When an O atom (neighbours Ga at 1.96 Å (which has 5 O), In at 2.07 Å (5 O), In at 2.08 Å (4 O); 3.39 Å from the defect) at an O vacancy (charge +1; the missing O was bonded to 2 In and 1 Ga; nearest metals In at 1.9 Å, In at 2.0 Å, Ga at 2.1 Å, Ga at 2.9 Å and In at 3.5 Å) in amorphous InGaZnO4 of low density (5.24 g/cm³) is calculated with r²SCAN (remark: not checked against measurements; a learned potential made the glass; this form is never the stable one in HSE06), the ¹⁷O Fermi contact term is -63.4 MHz, the ¹⁷O hyperfine principal value (smallest in magnitude) is -52.3 MHz, the ¹⁷O hyperfine coupling A_yy (intermediate-magnitude principal value) is -52.7 MHz and the largest-magnitude principal component of the oxygen-17 hyperfine interaction is -85.3 MHz. When the reaction [C2H3O2]* + WCl5 → Cl* + [C2H3O2]WCl4 at a full inhibitor layer of acetic acid (bound by AcOH + OH* → C2H3O2* + H2O; 3.4 per nm²) on amorphous SiO2 with 4.1 OH per nm² (1.45 nm² cell) is calculated with rev-vdW-DF2//r2SCAN+rVV10 (remark: not checked against measurements; one patch of a glass that a learned potential made; the slab has a lower form), the final-state energy with products adsorbed, relative to reactants at infinite separation is -0.93 eV and the overall energy change of reaction from isolated reactants to isolated products is -0.18 eV. We ran harmonic transition-state theory on r2SCAN+rVV10//rev-vdW-DF2 on the decomposition of surface-bound BOH to surface-bound OH and boron adatom on Ru(0001) (remark: the same calculation in rev-vdW-DF2 missed its lab check on barriers) and found that its log10 k_fwd (s⁻¹) at 200 °C is -7.6, its log10 k_fwd (s⁻¹) at 300 °C is -4.3, its log10 k_fwd (s⁻¹) at 400 °C is -1.9 and its log10 of the site-normalized backward rate constant in s⁻¹ at unit coverages, 300 °C is 4.5. We ran PBEsol ΔSCF on r2SCAN+rVV10 geometries on a Hf atom (bonded to 4 O, and to O of the surface) of intact adsorbed Hf(OEt)4 on (0001)-oriented α-Al2O3 with its surface hydroxylated to 15.3 bridging OH per nm² (adsorbed at a surface density of 0.73 × 10¹⁴ per cm²) (remark: not checked against measurements; less sure for a transition metal in a compound) and found that its core-level Hf 4f7/2 binding-energy shift (relative to Hf bonded to 4 O in gaseous Hf(OEt)4) is -0.50 eV. We ran LC-ωPBE-D3(BJ)/SMD//B3LYP-D4 on Si–O bond cleavage in Si(OH)3-OB(OH)2 (a borosilicate glass cluster model) by HF2⁻ in aqueous solution (3 additional explicit H₂O, etchant at 1 mol L⁻¹, associative reaction path) (remark: this method missed its lab check) and found that its ΔG(separated reactants → reactant complex) at 25 °C is 10.7 kJ/mol, its relative Gibbs energy of TS1 (Si-F formation, 25 °C, separated reactants taken as zero) is 40.0 kJ/mol, its relative Gibbs energy of intermediate 1 (adduct, 25 °C, separated reactants = 0) is 25.9 kJ/mol, its Gibbs free energy change from the isolated reactants to the second transition state (hydrogen transfer) at 25 °C is 40.4 kJ/mol, its G(INT2, adduct) − G(separated reactants) at 25 °C is 32.9 kJ/mol and its Gibbs free energy of TS3 (Si-O bond cleavage) relative to the separated reactants at 25 °C is 44.5 kJ/mol. We ran r2SCAN+rVV10 on an N atom (in C9H24HfN3; bonded to 2 C and Hf, and to Hf of the surface) of the adsorbed product of the step O-H* + Hf(NEtMe)4 → O-Hf(NEtMe)3* + HNEtMe on hydroxylated (001) face of monoclinic-phase HfO2 bearing 7.6 bridging OH groups per square nanometer (adsorbed at a surface density of 0.95 × 10¹⁴ per cm²) (remark: the product may have lower forms) and found that its N-C bond length (min) is 1.47 Å, its longest N–C bond is 1.49 Å, its bond distance R(N–Hf) is 2.19 Å, its length of the N-Hf bond to the substrate is 2.44 Å and its height relative to the topmost heavy atom of the surface before adsorption is 1.3 Å. We ran PBEsol on r2SCAN geometries on Ca substituting for Zr at the I2 intrinsic stacking fault on (0001) in zirconium (Zr) (space group P63/mmc) (remark: not checked against measurements; the reference site may not be converged) and found that its E_seg at the site nearest the fault plane, negative for binding is 0.073 eV and its E_seg at the most stable site near the fault, negative for binding is 0.010 eV. We ran r2SCAN+rVV10 on a Co cluster of 4 atoms on the Si(111) surface, each top Si site bearing a single CH3 (most stable configuration found, no reaction with the surface) (remark: this method missed its lab check; may include a change of the surface itself; an atom lies within the surface; rests on an intact structure that is metastable against reacting with the surface; the reference is hcp Co, though this method puts fcc lower) and found that its ΔE per atom relative to bulk metal is 1.86 eV.